r2SCAN on r2SCAN+rVV10 geometries run on a-SiCN:H with 39 at.% H (modeled as Si36N22C28H54), one NH3 molecule, lowest-energy site in one cell, centered 0.33 Å from the nearest atom of the pristine glass, shortest contact N–Si 1.80 Å (remark: not checked against measurements; the glass is a bond-switching model; bonds of the glass change) finished: dissolution energy (referenced to the free gas, negative if favorable) = -1.07 eV
r2SCAN run on Ta4N3 (#139), Ru_Ta, ordered alloy, lowest-energy inequivalent site (remark: not checked against measurements) finished: solution energy of Ru relative to bulk Ru and bulk Ta = 2.28 eV